Formula  Space group  Case  Method  Remark  Result
SrPbHf2O6  Amm2, no. 38  -  HSE06  -  calculated widest DOS gap near the Fermi level E_F 4.669 eV; calculated energy separation between the highest filled and lowest empty states 4.669 eV
Ag2CuAl4  Imm2, no. 44  (010) surface plane, 9.6 Å thin film  mBEEF  doubtful: the cell's symmetry or starting geometry may have kept it from a lower structure  vacuum work function 4.5 eV
Ca5Ir3O12  P-62m, no. 189  -  HSEsol  -  near-Fermi-level density of states (DOS, window half-width ≈ 0.4 eV) 0.275 states/eV per atom
InAl2C  P63/mmc  Ga substituting for In, 1 in 8  r2SCAN  -  substitutional energy -0.1 eV
ZnBF5  C2/c, no. 15  Bi_Zn, sublattice concentration 1/4  RS-DDH  -  calculated energy separation between the highest filled and lowest empty states 5.362 eV; net μ_spin per cell 1 μB; highest spin magnetic moment among all atomic sites 0.233 μB
BaSrPdAg  F-43m, no. 216  (110) surface plane, 13.5 Å thin film  r2SCAN  -  surface formation energy 0.5 J/m2
Zr4NbCN4  R3m, no. 160  -  PBEsol  doubtful: it relaxed to a cell whose proportions differ from the given one's by over 8%  near-Fermi-level density of states (DOS, window half-width ≈ 0.4 eV) 0.347 states/eV per atom
SbSeO  -  free-standing 2D crystal  PBEsol  -  CBM depth below vacuum 3.6 eV
A15 Ta3Au  -  vanadium substituting for gold, sublattice concentration 1/8  HSE06  -  substitutional energy -1.3 eV
GaAl2BAs4  Pmm2  neutral As-on-Al antisite, 64-atom cell  B3PW91  doubtful  calculated widest DOS gap near the Fermi level E_F 0.822 eV; calculated energy separation between the highest filled and lowest empty states 0.822 eV
cubic palladium diselenide  -  Zn_Pd, sublattice concentration 1/8  AM05  -  near-Fermi-level density of states (DOS, window half-width ≈ 0.4 eV) 0.553 states/eV per atom
Ba2ZrSnO6  Fm-3m  Bi substituting for Sn, 1 in 4  MACE-MPA-0 (machine-learned potential)  -  substitutional energy 2.6 eV
Ca2SCl2  R-3m  O substituting for S, 1 in 7  HSE06+D3(BJ)  -  calculated widest DOS gap near the Fermi level E_F 4.973 eV; calculated energy separation between the highest filled and lowest empty states 4.973 eV
InGa4AsSb4  R3m, no. 160  (11-20) surface plane, 4.3 Å thin film  BEEF-vdW  -  IP 5.1 eV
Y2ScInN  P4/mmm, no. 123  -  PET-MAD-S 1.6 (machine-learned potential)  doubtful: the cell and its end members may not have kept one structure  enthalpy of mixing ΔH_mix from the Pm-3m end members Sc3InN and Y3InN 8.692 meV atom⁻¹
Bi2Sb2SeTe5  P2/m, no. 10  -  B3LYP  -  median photon energy hν for optical transitions 2.664 eV